crystal; space group; functional; remark; result
BaMgAg2V2O8; P-3, No. 147; DFT (PBEsol); -; "shear modulus (Hill average) 33.38 GPa; Young's modulus (Hill average) 89.37 GPa; elastic constant C11 158.5 GPa; elastic constant C12 89.46 GPa; elastic constant C13 60.94 GPa"
MgSiAsP; I212121, No. 24; MACE-MPA-0 (machine-learned potential); -; "shear modulus (Hill average) 26.95 GPa; Young's modulus (Hill average) 72.29 GPa; Poisson's ratio (Hill average) 0.341; longitudinal speed of sound in a polycrystal 6.187 km/s; transverse speed of sound in a polycrystal 3.037 km/s; elastic Debye temperature 359.7 K"
InScO3; R3c, No. 161; DFT (PBEsol); -; "shear modulus (Hill average) 70.41 GPa; Young's modulus (Hill average) 186.3 GPa; elastic constant C11 294.0 GPa; elastic constant C12 153.8 GPa; elastic constant C13 119.0 GPa"
InGa2AlSb4; I-4; PET-OMAD-S (machine-learned potential); -; "shear modulus (Hill average) 24.89 GPa; Young's modulus (Hill average) 63.51 GPa; elastic constant C11 68.78 GPa; elastic constant C12 36.44 GPa; elastic constant C13 36.25 GPa; elastic constant C33 69.46 GPa"
Sc4AsTe3; Cmmm, No. 65; PET-OMAD-S (machine-learned potential); -; "shear modulus (Hill average) 41.48 GPa; Young's modulus (Hill average) 104.5 GPa; Poisson's ratio (Hill average) 0.259; longitudinal speed of sound in a polycrystal 4.732 km/s; transverse speed of sound in a polycrystal 2.699 km/s; elastic Debye temperature 312.9 K"
AuAgCl6; P312, No. 149; DFT-LDA; -; "shear modulus (Hill average) 12.59 GPa; Young's modulus (Hill average) 34.67 GPa; elastic constant C11 61.51 GPa; elastic constant C12 38.50 GPa; elastic constant C13 38.76 GPa; elastic constant C33 69.47 GPa"
YTi5Al4; P4/mmm, No. 123; PET-OMat-S (machine-learned potential); -; "shear modulus (Hill average) 51.20 GPa; Young's modulus (Hill average) 129.9 GPa; elastic constant C11 151.3 GPa; elastic constant C12 57.87 GPa; elastic constant C13 72.91 GPa; elastic constant C33 132.6 GPa"
ordered Ba0.5Ca0.5As; P-6m2, No. 187; SG4; -; "shear modulus (Hill average) 24.34 GPa; Young's modulus (Hill average) 61.40 GPa; elastic constant C11 74.13 GPa; elastic constant C12 34.18 GPa; elastic constant C13 24.77 GPa; elastic constant C33 71.16 GPa"
MoNAs; C2/m, No. 12; PET-MAD-S 1.6 (machine-learned potential); -; "shear modulus (Hill average) 62.73 GPa; Young's modulus (Hill average) 155.8 GPa; Poisson's ratio (Hill average) 0.242; longitudinal speed of sound in a polycrystal 5.054 km/s; transverse speed of sound in a polycrystal 2.949 km/s; elastic Debye temperature 402.3 K"
Sn4Ge3Pb3; R3m, No. 160; PET-OMAD-S (machine-learned potential); -; "shear modulus (Hill average) 15.79 GPa; Young's modulus (Hill average) 41.87 GPa; elastic constant C11 63.74 GPa; elastic constant C12 29.29 GPa; elastic constant C13 25.81 GPa; elastic constant C33 71.29 GPa"
W7Ag; C2/m; EAM (force field); -; "shear modulus (Hill average) 133.3 GPa; Young's modulus (Hill average) 340.8 GPa; Poisson's ratio (Hill average) 0.278; longitudinal speed of sound in a polycrystal 4.940 km/s; transverse speed of sound in a polycrystal 2.739 km/s; elastic Debye temperature 358.3 K"
MoSiC2; Pmn21; MACE-MPA-0 (machine-learned potential); doubtful: the cell is unstable against strain in DFT; "shear modulus (Hill average) 73.31 GPa; Young's modulus (Hill average) 189.4 GPa; Poisson's ratio (Hill average) 0.292; longitudinal speed of sound in a polycrystal 6.863 km/s; transverse speed of sound in a polycrystal 3.719 km/s; elastic Debye temperature 545.9 K"